* M′-samarium orthotantalate, T = 600 K: r2SCAN meta-GGA median mean free path of heat-carrying phonons 14 nm, median phonon group velocity (heat-carrying modes) 2.8 km/s, median phonon lifetime (heat-carrying modes) 4.5 ps
* trigonal CaMnTeO6 (P312), T = 600 K: r²SCAN+U median mean free path of heat-carrying phonons 18 nm, median phonon group velocity (heat-carrying modes) 3.3 km/s, median phonon lifetime (heat-carrying modes) 5.4 ps
* cubic InGa7Sb8 (F-43m), T = 600 K: r²SCAN+rVV10 median mean free path of heat-carrying phonons 130 nm, median phonon group velocity (heat-carrying modes) 2.2 km/s, median phonon lifetime (heat-carrying modes) 73 ps
* monoclinic Ca2BiGaO6 (P2_1/c), T = 300 K: r2SCAN meta-GGA median mean free path of heat-carrying phonons 27 nm, median phonon group velocity (heat-carrying modes) 3.2 km/s, median phonon lifetime (heat-carrying modes) 6.7 ps
* monoclinic BeAs2 (C2/c), T = 300 K: r2SCAN meta-GGA median mean free path of heat-carrying phonons 420 nm, median phonon group velocity (heat-carrying modes) 2.9 km/s, median phonon lifetime (heat-carrying modes) 130 ps
* orthorhombic Li4Ba3As4 (Immm), T = 600 K: r2SCAN meta-GGA median mean free path of heat-carrying phonons 8.3 nm, median phonon group velocity (heat-carrying modes) 2.1 km/s, median phonon lifetime (heat-carrying modes) 3.7 ps
* A-site-ordered spinel CuGaCr4S8, T = 300 K: r2SCAN meta-GGA median mean free path of heat-carrying phonons 200 nm, median phonon group velocity (heat-carrying modes) 3.2 km/s, median phonon lifetime (heat-carrying modes) 60 ps
* triclinic NbP2S6 (P1), T = 600 K: r²SCAN+rVV10 median mean free path of heat-carrying phonons 21 nm, median phonon group velocity (heat-carrying modes) 2.6 km/s, median phonon lifetime (heat-carrying modes) 7.2 ps